First-principles data

With r²SCAN's bands with HSE06's correction to the gap (without spin-orbit coupling), we obtain for LiNdO2 (lithium neodymium oxide) [No. 14] (temperature: 300, carriers: electrons, doping: 19) (remark: 4f levels left out) a calculated energy gap Eg of the underlying band structure of 5.05 eV.
Calculations on calcite lutetium orthoborate [No. 167] (temperature: 300, carriers: electrons, doping: 19) with r²SCAN's bands with HSE06's correction to the gap (without spin-orbit coupling) yield a calculated energy gap Eg of the underlying band structure of 6.95 eV.